DFT results

Crystal, Case, Functional, Remark, Result
gaseous Ti(C10H11)Cl3 (C10H11 has SMILES c1cc2c([cH-]1)C1CCC2C1), "from the crystal with space group Pca21, 4 formula units per primitive cell", rev-vdW-DF2, -, molecular dipole moment 5.32 D; mean distance between bonded titanium and chlorine atoms 2.232 Å; mean distance between bonded titanium and carbon atoms 2.371 Å
Si–Si backbond rupture by OH⁻ in an aqueous medium at a Si(111) site modeled as a SiH-Si corner of a Si10 cage with H termination, "direct reaction in 1 M etchant without forming an adduct, 3 extra explicit solvent waters", ωB97M-V/C-PCM//B3LYP-D4, this method missed its lab check; the change with temperature is unreliable, log10 of the Eyring rate constant per bond (s⁻¹) at 80 °C and 1 M etchant 1.6